With ωB97X-D3(BJ), we obtain for gaseous AlMe(OtBu)⁺ (singlet, cation of: (tert-butoxo)(methyl)aluminium) a Hirshfeld charge on the Al atom of 0.97 e, a Hirshfeld charge on the methyl ligand of 0.05 e and a Hirshfeld charge on the tert-butoxo ligand of -0.02 e. Calculations on gaseous AlMe(SiMe3)⁺ (singlet, cation of: methyl(trimethylsilyl)aluminium) with ωB97X-D3(BJ) yield a Hirshfeld charge on the Al atom of 0.75 e, a Hirshfeld charge on the methyl ligand of -0.04 e and a Hirshfeld charge on the trimethylsilyl ligand of 0.30 e. Calculations on gaseous AlMe(NiPr2)⁺ (singlet, cation of: (diisopropylamido)(methyl)aluminium) with ωB97X-D3(BJ) yield a Hirshfeld charge on the Al atom of 0.73 e, a Hirshfeld charge on the methyl ligand of -0.01 e and a Hirshfeld charge on the diisopropylamido ligand of 0.28 e. With ωB97X-D3(BJ), we obtain for gaseous AlCl(OH)2⁺ (doublet, cation of: chlorodihydroxoaluminium) a Hirshfeld charge on the Al atom of 0.89 e, a Hirshfeld charge on the Cl atom of 0.16 e, a least positive Hirshfeld charge on one hydroxo ligand of -0.13 e, a most positive Hirshfeld charge on one hydroxo ligand of 0.08 e, a Hirshfeld spin population on the Al atom of 0.01 and a Hirshfeld spin population on the Cl atom of 0.51. Calculations on gaseous AlCl2 (name: aluminium dichloride) with ωB97X-D3(BJ) yield a Hirshfeld charge on the Al atom of 0.41 e, a Hirshfeld charge on each Cl atom of -0.21 e, a Hirshfeld spin population on the Al atom of 0.80 and a Hirshfeld spin population on each Cl atom of 0.10. Calculations on gaseous AlF3⁺ (doublet, cation of: aluminium trifluoride) with ωB97X-D3(BJ) yield a Hirshfeld charge on the Al atom of 1.16 e, a least positive Hirshfeld charge on one F atom of -0.20 e, a most positive Hirshfeld charge on one F atom of 0.02 e, a Hirshfeld spin population on the Al atom of 0.00, a lowest Hirshfeld spin population on one F atom of 0.00 and a highest Hirshfeld spin population on one F atom of 0.50. With ωB97X-D3(BJ), we obtain for gaseous AlMe(nPr)⁻ (singlet, anion of: methyl(propyl)aluminium) a Hirshfeld charge on the Al atom of -0.19 e, a Hirshfeld charge on the methyl ligand of -0.39 e and a Hirshfeld charge on the propyl ligand of -0.43 e. With ωB97X-D3(BJ), we obtain for gaseous Al(C5Me5)Me2 (name: dimethyl(pentamethylcyclopentadienyl)aluminium) a Hirshfeld charge on the Al atom of 0.47 e, a Hirshfeld charge on the pentamethylcyclopentadienyl ligand of -0.01 e and a Hirshfeld charge on each methyl ligand of -0.23 e. With ωB97X-D3(BJ), we obtain for gaseous AlCl2(NMe3)⁺ (singlet, cation of: dichloro(trimethylamine)aluminium) a Hirshfeld charge on the Al atom of 0.63 e, a Hirshfeld charge on each Cl atom of -0.10 e and a Hirshfeld charge on the trimethylamine ligand of 0.57 e. With ωB97X-D3(BJ), we obtain for gaseous AlH2(PH3) (name: dihydrido(phosphine)aluminium) a Hirshfeld charge on the Al atom of 0.10 e, a Hirshfeld charge on each lone H on the central Al of -0.17 e, a Hirshfeld charge on the phosphine ligand of 0.24 e, a Hirshfeld spin population on the Al atom of 0.75, a Hirshfeld spin population on each lone H on the central Al of 0.04 and a Hirshfeld spin population on the phosphine ligand of 0.16. With ωB97X-D3(BJ), we obtain for gaseous Al(O2CH)⁺ (doublet, cation of: (formato)aluminium) a Hirshfeld charge on the Al atom of 0.95 e, a Hirshfeld charge on the formato ligand of 0.05 e, a Hirshfeld spin population on the Al atom of 0.86 and a Hirshfeld spin population on the formato ligand of 0.14. With ωB97X-D3(BJ), we obtain for gaseous AlCl(NEt2) (name: chloro(diethylamido)aluminium) a Hirshfeld charge on the Al atom of 0.38 e, a Hirshfeld charge on the Cl atom of -0.24 e, a Hirshfeld charge on the diethylamido ligand of -0.14 e, a Hirshfeld spin population on the Al atom of 0.78, a Hirshfeld spin population on the Cl atom of 0.10 and a Hirshfeld spin population on the diethylamido ligand of 0.12. With ωB97X-D3(BJ), we obtain for gaseous AlCl2(NCO)⁻ (doublet, anion of: dichloro(isocyanato)aluminium) a Hirshfeld charge on the Al atom of 0.19 e, a Hirshfeld charge on each Cl atom of -0.35 e, a Hirshfeld charge on the isocyanato ligand of -0.48 e, a Hirshfeld spin population on the Al atom of 0.77, a Hirshfeld spin population on each Cl atom of 0.08 and a Hirshfeld spin population on the isocyanato ligand of 0.08. With ωB97X-D3(BJ), we obtain for gaseous AlEt2Cl (name: chlorodiethylaluminium) a Hirshfeld charge on the Al atom of 0.56 e, a Hirshfeld charge on each ethyl ligand of -0.16 e and a Hirshfeld charge on the Cl atom of -0.24 e. Calculations on gaseous AlCl2(NEtMe)⁻ (doublet, anion of: dichloro(ethylmethylamido)aluminium) with ωB97X-D3(BJ) yield a Hirshfeld charge on the Al atom of 0.13 e, a Hirshfeld charge on each Cl atom of -0.36 e, a Hirshfeld charge on the ethylmethylamido ligand of -0.41 e, a Hirshfeld spin population on the Al atom of 0.74, a Hirshfeld spin population on each Cl atom of 0.08 and a Hirshfeld spin population on the ethylmethylamido ligand of 0.10. With ωB97X-D3(BJ), we obtain for gaseous AlH2(SiMe3)⁻ (doublet, anion of: dihydrido(trimethylsilyl)aluminium) a Hirshfeld charge on the Al atom of -0.14 e, a Hirshfeld charge on each lone H on the central Al of -0.23 e, a Hirshfeld charge on the trimethylsilyl ligand of -0.39 e, a Hirshfeld spin population on the Al atom of 0.77, a Hirshfeld spin population on each lone H on the central Al of 0.04 and a Hirshfeld spin population on the trimethylsilyl ligand of 0.16. With ωB97X-D3(BJ), we obtain for gaseous Al(iBu)3⁺ (doublet, cation of: triisobutylaluminium (TIBA)) a Hirshfeld charge on the Al atom of 0.54 e, a least positive Hirshfeld charge on one isobutyl ligand of 0.02 e, a most positive Hirshfeld charge on one isobutyl ligand of 0.41 e, a Hirshfeld spin population on the Al atom of 0.12, a lowest Hirshfeld spin population on one isobutyl ligand of 0.04 and a highest Hirshfeld spin population on one isobutyl ligand of 0.75. Calculations on gaseous AlI3⁻ (doublet, anion of: aluminium triiodide) with ωB97X-D3(BJ) yield a Hirshfeld charge on the Al atom of 0.03 e, a Hirshfeld charge on each I atom of -0.34 e, a Hirshfeld spin population on the Al atom of 0.67 and a Hirshfeld spin population on each I atom of 0.11. With ωB97X-D3(BJ), we obtain for gaseous AlCl⁻ (doublet, anion of: aluminium monochloride) (remark: more diffuse functions might bind the anion more) a Hirshfeld charge on the Al atom of -0.56 e, a Hirshfeld charge on the Cl atom of -0.44 e, a Hirshfeld spin population on the Al atom of 0.93 and a Hirshfeld spin population on the Cl atom of 0.07. Calculations on gaseous AlMe(iPr)⁺ (singlet, cation of: isopropyl(methyl)aluminium) with ωB97X-D3(BJ) yield a Hirshfeld charge on the Al atom of 0.91 e, a Hirshfeld charge on the methyl ligand of 0.00 e and a Hirshfeld charge on the isopropyl ligand of 0.08 e. With ωB97X-D3(BJ), we obtain for gaseous AlH3(OH2) (name: aquatrihydridoaluminium) a Hirshfeld charge on the Al atom of 0.29 e, a least positive Hirshfeld charge on one lone H on the central Al of -0.20 e, a most positive Hirshfeld charge on one lone H on the central Al of -0.18 e and a Hirshfeld charge on the aqua ligand of 0.28 e. With ωB97X-D3(BJ), we obtain for gaseous AlH2(OSiH3)⁺ (doublet, cation of: dihydrido(siloxo)aluminium) a Hirshfeld charge on the Al atom of 0.88 e, a least positive Hirshfeld charge on one lone H on the central Al of -0.04 e, a most positive Hirshfeld charge on one lone H on the central Al of 0.08 e, a Hirshfeld charge on the siloxo ligand of 0.07 e, a Hirshfeld spin population on the Al atom of 0.14 and a lowest Hirshfeld spin population on one lone H on the central Al of 0.04. Calculations on gaseous AlCl3(OH2)⁺ (doublet, cation of: aquatrichloroaluminium) with ωB97X-D3(BJ) yield a Hirshfeld charge on the Al atom of 0.54 e, a least positive Hirshfeld charge on one Cl atom of -0.11 e, a most positive Hirshfeld charge on one Cl atom of 0.09 e, a Hirshfeld charge on the aqua ligand of 0.40 e, a Hirshfeld spin population on the Al atom of 0.01 and a lowest Hirshfeld spin population on one Cl atom of 0.00. With ωB97X-D3(BJ), we obtain for gaseous AlH2(hmds)⁺ (doublet, cation of: (bis(trimethylsilyl)amido)dihydridoaluminium) a Hirshfeld charge on the Al atom of 0.54 e, a Hirshfeld charge on each lone H on the central Al of -0.12 e, a Hirshfeld charge on the bis(trimethylsilyl)amido ligand of 0.70 e, a Hirshfeld spin population on the Al atom of 0.04, a Hirshfeld spin population on each lone H on the central Al of 0.02 and a Hirshfeld spin population on the bis(trimethylsilyl)amido ligand of 0.92.